Computed values

Compound  Case  Method  Remark  Result
dissociation of aqueous [Al(C2H5O7P2)(H2O)4] into H⁺ and [Al(C2H5O7P2)(OH)(H2O)3]⁻  ligand, in any protonation state: 1-hydroxyethane-1,1-diphosphonate  ωB97M-V/C-PCM//B3LYP-D4 with no outer waters and a literature proton hydration energy  the same calculation in ωB97M-V/SMD missed its lab check  pK_a at 25 °C 3.0
dissociation of [TaO(OH)4(H2O)]⁻ into [TaO(OH)5]²⁻ and H⁺ in water  -  ωB97M-V/SMD//B3LYP-D4 with 12 explicit outer waters  this method missed its lab check; the method's mean absolute error on like measurements is 1.6 log units  pK_a at 25 °C 8.9; standard molar Gibbs energy of reaction at 25 °C 50.8 kJ mol⁻¹
proton dissociation step [Au(H2O)4]^3+ <=> [Au(OH)(H2O)3]^2+ + H^+ in water  -  ωB97M-V/C-PCM//B3LYP-D4 with no outer waters and a literature proton hydration energy  the same calculation in ωB97M-V/SMD missed its lab check  pK_a at 25 °C -31.8
reversible dissociation of C8H6O4(aq) to C8H5O4⁻(aq) and H⁺(aq)  ligand, in any protonation state: phthalate  ωB97M-V/SMD//B3LYP-D4 with no outer waters and a literature proton hydration energy  this method missed its lab check; the method's mean absolute error on like measurements is 3.0 log units  pK_a at 25 °C 3.8; standard molar Gibbs energy of reaction at 25 °C 21.5 kJ mol⁻¹